{"formula": "orthorhombic Cs₂TlBr₃", "sg": "#71", "xc": "HSE06 hybrid DFT", "mean atomic volume [A^3/atom]": 45.7}
{"formula": "orthorhombic WRh₂Co", "sg": "#63", "xc": "DFT (PBEsol)", "unit-cell parameter a [Å]": 5.326, "b lattice parameter [Å]": 9.246, "lattice constant c [Å]": 4.232, "density [g/cm³]": 14.30, "mean nearest-neighbour distance [Å]": 2.595}
{"formula": "orthorhombic Na₂TlInI₄", "sg": "#74", "xc": "HSE06 hybrid DFT", "ΔH_f [eV/atom]": -1.06}
{"formula": "monoclinic La₄NbAs₂Te", "sg": "#10", "xc": "HSE12", "mean atomic volume [A^3/atom]": 30.8}
{"formula": "cubic Mg₄Hf₄Cu₃AgZn₄", "sg": "#215", "xc": "HSE06 hybrid DFT", "calculated E_g [eV]": 0.00}
{"formula": "tetragonal VAgZn₆", "sg": "#123", "xc": "r2SCAN meta-GGA", "density [g/cm³]": 8.001, "mean nearest-neighbour distance [Å]": 2.662, "unit-cell parameter a [Å]": 4.004, "lattice constant c [Å]": 7.133, "average nearest-neighbor distance at the 12-coordinate V site [Å]": 2.705}
{"formula": "rhombohedral tungsten diboride (WB₂)", "sg": "#166", "xc": "DFT-LDA", "ΔH_f [eV/atom]": -0.38}
{"formula": "rhombohedral Cd₇ZnS₇Se", "sg": "#160", "xc": "DFT (PBEsol)", "ΔH_f [eV/atom]": -0.63}
{"formula": "rhombohedral Mn₃GaVSe₈", "sg": "#160", "case": "(0001) biaxial strain, ε = +1%", "xc": "r2SCAN-L", "remark": "doubtful", "DOS within ~0.4 eV of E_F [states/eV per atom]": 0.334, "DOS spin polarization near E_F [%]": 33.07, "maximum local spin moment [μ_B]": 2.852}
{"formula": "trigonal ScBN₂", "sg": "#156", "xc": "r2SCAN meta-GGA", "calculated E_g (direct) [eV]": 2.563}
{"formula": "OsRuFe2P4", "sg": "Pm", "xc": "LAK", "DOS within ~0.2 eV of E_F [states/eV per atom]": 0.269, "DOS spin polarization near E_F [%]": 0.89, "maximum local spin moment [μ_B]": 0.703}
{"formula": "monoclinic Ti₃Al₇", "sg": "#12", "case": "(001) biaxial strain, ε = -1.2%", "xc": "r2SCAN meta-GGA", "first-shell Ti bond distance (max.) [Å]": 2.894, "strain perpendicular to the (001) plane [%]": 0.659}
{"formula": "trigonal Cs₂TaI₆", "sg": "#164", "xc": "MS-PBEl", "remark": "doubtful: it relaxed to a cell whose proportions differ from the given one's by over 8%", "mean atomic volume [A^3/atom]": 53.8}
{"formula": "tetragonal Hf₂WPt", "sg": "#123", "xc": "PBEsol+SOC", "DOS within ~0.2 eV of E_F [states/eV per atom]": 0.694, "mean carrier speed at the Fermi energy [10⁵ m/s]": 4.260}
{"formula": "orthorhombic NbPdSi", "sg": "#62", "case": "+2.4% biaxial strain in (010), no Poisson relaxation", "xc": "HSEsol+SOC", "calculated E_g [eV]": 0.00}
{"formula": "Tl2VSCl5", "sg": "I4mm", "case": "+3% biaxial strain in the (001) plane, other dimensions held", "xc": "HSE06 hybrid DFT", "calculated E_g [eV]": 2.07}